Simulation summary

the GaP(110)/La2Hf2O7(110) interface was studied in r2SCAN+rVV10, where its work per unit area to separate the interface into two free surfaces equals 0.896 J/m2, its shortest interatomic distance across the interface equals 1.91 Å and its interface dipole equals 1.67 eV.
Within r2SCAN+rVV10, the Ni3Sn4(001)/CoSi(100) interface is found to have a work per unit area to separate the interface into two free surfaces of 2.47 J/m2, a shortest interatomic distance across the interface of 2.21 Å and a junction contact potential of -0.179 eV.
the PdCu3(110)/SiC(110) [F-43m] interface was studied in r2SCAN+rVV10 (remark: this method failed a lab check: work of separation), where its work per unit area to separate the interface into two free surfaces equals 2.80 J/m2.
Within r2SCAN+rVV10, the AlSb(110)/Y2Si2O7(110) interface is found to have a work per unit area to separate the interface into two free surfaces of 0.700 J/m2, a shortest interatomic distance across the interface of 1.84 Å and an interface dipole of 1.30 eV.
Within r2SCAN+rVV10, the BeS(110)/Y2Ti2O7(110) interface is found to have a work per unit area to separate the interface into two free surfaces of 1.03 J/m2, a shortest interatomic distance across the interface of 1.57 Å and an interface dipole of 1.55 eV.
P63/mmc Ti(10-11) on Fm-3m Ir2P(100), fit 2 was studied in r2SCAN+rVV10, where its work per unit area to separate the interface into two free surfaces equals 7.33 J/m2, its shortest interatomic distance across the interface equals 2.41 Å and its junction contact potential equals -0.996 eV.
the Ag(100)/LaBi(100) interface was studied in r2SCAN+rVV10, where its work per unit area to separate the interface into two free surfaces equals 1.32 J/m2, its shortest interatomic distance across the interface equals 2.96 Å and its junction contact potential equals 0.413 eV.
the PrN(100)/LiCl(100) interface, lattice match 2 was studied in r2SCAN+rVV10, where its work per unit area to separate the interface into two free surfaces equals 0.379 J/m2, its shortest interatomic distance across the interface equals 2.12 Å and its interface dipole equals -0.310 eV.
the BeSe(110)/AlN(11-20) interface was studied in r2SCAN+rVV10, where its work per unit area to separate the interface into two free surfaces equals 0.678 J/m2, its shortest interatomic distance across the interface equals 1.58 Å and its interface dipole equals 1.30 eV.
Within r2SCAN+rVV10, the Sn(110)/Ti5Te4(100) interface, lattice match 4 is found to have a work per unit area to separate the interface into two free surfaces of 0.828 J/m2, a shortest interatomic distance across the interface of 2.88 Å and a junction contact potential of 0.494 eV.
Cmcm Pd3S(110) on Im-3m W(110) was studied in r2SCAN+rVV10, where its work per unit area to separate the interface into two free surfaces equals 3.99 J/m2, its shortest interatomic distance across the interface equals 2.42 Å and its junction contact potential equals 0.519 eV.
the Pt(110)/YCuS2(001) interface, lattice match 2 was studied in r2SCAN+rVV10 (remark: this method failed a lab check: work of separation), where its work per unit area to separate the interface into two free surfaces equals 1.58 J/m2.
Within r2SCAN+rVV10, the As2Te3(001)/hexagonal Si3N4(10-10) interface is found to have a work per unit area to separate the interface into two free surfaces of 1.29 J/m2, a shortest interatomic distance across the interface of 1.90 Å and an interface dipole of -0.749 eV.
the YPt3(100)/ThSe(100) interface was studied in r2SCAN+rVV10, where its work per unit area to separate the interface into two free surfaces equals 3.82 J/m2, its shortest interatomic distance across the interface equals 2.87 Å and its junction contact potential equals 2.65 eV.
Fm-3m Ag(100) on Pm-3m UO3(100) was studied in r2SCAN+rVV10 (remark: this method failed a lab check: work of separation), where its work per unit area to separate the interface into two free surfaces equals 0.854 J/m2.
the Ni3Ge(100)/Sr3SiO5(100) interface was studied in r2SCAN+rVV10 (remark: this method failed a lab check: work of separation), where its work per unit area to separate the interface into two free surfaces equals 1.17 J/m2.